First-principles data

1. CoPtNi (Imm2): LAK spin polarization P close to the Fermi level -65.21 %, maximum local spin moment 2.141 Bohr magnetons
2. B4 Co1 Fe2 Ni1 (Pm, monoclinic), 1 + 1 superlattice: DFT (PBE) (remark: doubtful: the average over energy may be far from the value at the Fermi level itself, and can even change the other way) spin polarization P close to the Fermi level -37.60 %
3. BaSrTiRuO6 (P4mm), 1 + 1 superlattice: TPSS spin polarization P close to the Fermi level 4.86 %
4. Co2 Cu1 Ni1 Pt2 (Pmn2_1, orthorhombic), 2 + 2 superlattice: DFT (PBEsol) spin polarization P close to the Fermi level -58.75 %, maximum local spin moment 1.828 Bohr magnetons
5. Co1 Fe2 Mn2 Ni1 Pt2 (Pm, monoclinic), 1 + 1 superlattice: DFT (PBEsol) spin polarization P close to the Fermi level -0.69 %, maximum local spin moment 2.859 Bohr magnetons